{"compound": "VSnSe3S", "system": "sheet, -1.6% biaxial strain in its plane", "method": "GGA-PBEsol", "electronic DOS in a window of about ±0.2 eV centered on the Fermi energy [states/eV per atom]": 0.401, "degree of spin polarisation around EF [%]": 34.84, "maximum local spin moment [Bohr magnetons]": 0.531, "strain-induced change in total energy [meV per atom]": 4.522, "mean in-plane stress (σxx + σyy)/2 (negative in compression) [N/m]": -1.212}
{"compound": "InCu3O2", "space_group": "R-3m", "system": "at 7.5 GPa", "method": "GGA-PBEsol", "cell parameter a [angstrom]": 5.476, "cell length c [angstrom]": 9.643, "theoretical density [g/cm3]": 6.713, "average nearest-neighbour interatomic distance [angstrom]": 1.904, "smallest first-neighbour distance of oxygen [angstrom]": 1.824, "longest O–X distance (X = first-shell neighbor) [angstrom]": 1.824}